DFT results

4H-SiC with SiO2 films on its polar faces, interstitial C (charge -1; spin moment 1 μB; 2.2 Å into the 4H-SiC from the interface at the C face (000-1) of 4H-SiC; nearest its centre are C at 0.0 Å, C at 1.5 Å and C at 1.5 Å) in a stack; PBEsol on HSE06 geometries (remark: atoms' shifts narrowly missed their lab check; one small model of the interface); initial-state C 1s binding-energy shift caused by the defect (one atom 3.0 Å from the defect's centre) -0.46 eV; initial-state C 1s binding-energy shift caused by the defect (one atom 3.2 Å from the defect's centre) -0.55 eV; initial-state C 1s binding-energy shift caused by the defect (one atom 3.3 Å from the defect's centre) -0.42 eV; initial-state Si 2p binding-energy shift caused by the defect (one atom 3.4 Å from the defect's centre) -0.39 eV